First-principles data

* gaseous SnH2Et, name: ethyldihydridotin: binary-encounter-Bethe (BEB) theory on G0W0 levels//ωB97X-D3(BJ) (remark: not checked against measurements) electron energy at the peak of the ionization cross section 61 eV
* gaseous Se(NEtMe)(OH), name: (ethylmethylamido)(hydroxo)selenium: binary-encounter-Bethe (BEB) theory on G0W0 levels//ωB97X-D3(BJ) (remark: not checked against measurements) electron energy at the peak of the ionization cross section 73 eV
* gaseous AsFCl2, name: dichlorofluoroarsine: binary-encounter-Bethe (BEB) theory on G0W0 levels//ωB97X-D3(BJ) (remark: not checked against measurements) electron energy at the peak of the ionization cross section 75 eV
* gaseous GaMe2F, name: fluorodimethylgallium: binary-encounter-Bethe (BEB) theory on G0W0 levels//ωB97X-D3(BJ) (remark: not checked against measurements) electron energy at the peak of the ionization cross section 84 eV
* gaseous AlH2F, name: fluorodihydridoaluminium: binary-encounter-Bethe (BEB) theory on G0W0 levels//ωB97X-D3(BJ) (remark: not checked against measurements) electron energy at the peak of the ionization cross section 78 eV
* gaseous PH2(NiPr2), name: (diisopropylamino)phosphine: binary-encounter-Bethe (BEB) theory on Hartree-Fock orbitals with an ωB97M-V threshold (remark: not checked against measurements) electron energy at the peak of the ionization cross section 73 eV